DFT results

Calculations on BaHf(BO₃)₂ [R3̄m] with r²SCANh yield a formation energy of -3.22 eV per atom.
Calculations on lithium magnesium germanide (Li₈MgGe) [Pmm2] with GGA-PBE yield a formation energy of -0.14 eV per atom.